Computed values

formula; symmetry; system; method; remark; result
SnMo6S8 Chevrel phase; -; r2SCAN-relaxed structure; PBEsol + Boltzmann transport with a constant relaxation time; "the same calculation in r2SCAN missed its lab check on Hall coefficients for a constant mean free path; the mean Hall coefficient's sign depends on the scattering that is assumed"; "ordinary Hall effect (OHE) coefficient in a weak a-axis magnetic field at 295 K (negative for electrons) -5.99 ×10⁻¹⁰ m³/C; ordinary weak-field Hall coefficient at 295 K with the field along the c axis (negative for electron-like carriers) -1.99 ×10⁻¹⁰ m³/C; direction-averaged ordinary low-field Hall coefficient RH at 295 K (negative for electrons) -4.65 ×10⁻¹⁰ m³/C"
LiLuSn; P6_3mc; r2SCAN-relaxed structure; r2SCAN + Boltzmann transport with a constant mean free path; "this method missed its lab check; a component's sign depends on the scattering that is assumed; the bands' parts of the mean Hall coefficient nearly cancel, so unequal scattering could change even its sign"; "ordinary Hall effect (OHE) coefficient in a weak a-axis magnetic field at 295 K (negative for electrons) -1.69 ×10⁻¹⁰ m³/C; ordinary weak-field Hall coefficient at 295 K with the field along the c axis (negative for electron-like carriers) 5.30 ×10⁻¹⁰ m³/C; direction-averaged ordinary low-field Hall coefficient RH at 295 K (negative for electrons) 0.641 ×10⁻¹⁰ m³/C"
HfGeTe; P4/nmm; r2SCAN-relaxed structure; r2SCAN + Boltzmann transport with a constant relaxation time; "this method missed its lab check on Hall coefficients for a constant mean free path; so anisotropic that a polycrystal's value can lie far from the mean"; "ordinary Hall effect (OHE) coefficient in a weak a-axis magnetic field at 295 K (negative for electrons) -1.76 ×10⁻¹⁰ m³/C; ordinary weak-field Hall coefficient at 295 K with the field along the c axis (negative for electron-like carriers) 1.71 ×10⁻¹⁰ m³/C; direction-averaged ordinary low-field Hall coefficient RH at 295 K (negative for electrons) -0.603 ×10⁻¹⁰ m³/C"
Sc2Ir5SiB2; P4/mbm; r2SCAN structure; r2SCAN+SOC + Boltzmann transport with a constant mean free path; "the same calculation in r2SCAN missed its lab check; so anisotropic that a polycrystal's value can lie far from the mean"; "ordinary Hall effect (OHE) coefficient in a weak a-axis magnetic field at 295 K (negative for electrons) -3.97 ×10⁻¹⁰ m³/C; ordinary weak-field Hall coefficient at 295 K with the field along the c axis (negative for electron-like carriers) -17.4 ×10⁻¹⁰ m³/C; direction-averaged ordinary low-field Hall coefficient RH at 295 K (negative for electrons) -8.44 ×10⁻¹⁰ m³/C"
Ca7Tl3N2; Cmmm; r2SCAN structure, axes c < a < b; r2SCAN + Boltzmann transport with a constant relaxation time; "this method missed its lab check on Hall coefficients for a constant mean free path; a component's sign depends on the scattering that is assumed; may not be converged; so anisotropic that a polycrystal's value can lie far from the mean"; "ordinary Hall effect (OHE) coefficient in a weak a-axis magnetic field at 295 K (negative for electrons) 1.47 ×10⁻¹⁰ m³/C; ordinary Hall coefficient for B ∥ b and ωcτ ≪ 1 at 295 K (RH < 0 for electrons) 1.54 ×10⁻¹⁰ m³/C; ordinary weak-field Hall coefficient at 295 K with the field along the c axis (negative for electron-like carriers) 10.7 ×10⁻¹⁰ m³/C; direction-averaged ordinary low-field Hall coefficient RH at 295 K (negative for electrons) 4.56 ×10⁻¹⁰ m³/C"
LaPdP; P6_3/mmc; r2SCAN-relaxed structure; HSE06 + Boltzmann transport with a constant relaxation time; "the same calculation in r2SCAN missed its lab check on Hall coefficients for a constant mean free path; the mean Hall coefficient's sign depends on the scattering that is assumed; so anisotropic that a polycrystal's value can lie far from the mean"; "ordinary Hall effect (OHE) coefficient in a weak a-axis magnetic field at 295 K (negative for electrons) 65.0 ×10⁻¹⁰ m³/C; ordinary weak-field Hall coefficient at 295 K with the field along the c axis (negative for electron-like carriers) 70.7 ×10⁻¹⁰ m³/C; direction-averaged ordinary low-field Hall coefficient RH at 295 K (negative for electrons) 66.9 ×10⁻¹⁰ m³/C"
LiRhSn4; I4/mcm; r2SCAN-relaxed structure; r2SCAN + Boltzmann transport with a constant relaxation time; "this method missed its lab check on Hall coefficients for a constant mean free path; a component's sign depends on the scattering that is assumed; may not be converged; so anisotropic that a polycrystal's value can lie far from the mean"; "ordinary Hall effect (OHE) coefficient in a weak a-axis magnetic field at 295 K (negative for electrons) 0.475 ×10⁻¹⁰ m³/C; ordinary weak-field Hall coefficient at 295 K with the field along the c axis (negative for electron-like carriers) -2.16 ×10⁻¹⁰ m³/C; direction-averaged ordinary low-field Hall coefficient RH at 295 K (negative for electrons) -0.403 ×10⁻¹⁰ m³/C"
Ta5GeB2; I4/mcm; r2SCAN structure; r2SCAN + Boltzmann transport with a constant mean free path; this method missed its lab check; "ordinary Hall effect (OHE) coefficient in a weak a-axis magnetic field at 295 K (negative for electrons) 4.53 ×10⁻¹⁰ m³/C; ordinary weak-field Hall coefficient at 295 K with the field along the c axis (negative for electron-like carriers) 4.51 ×10⁻¹⁰ m³/C; direction-averaged ordinary low-field Hall coefficient RH at 295 K (negative for electrons) 4.52 ×10⁻¹⁰ m³/C"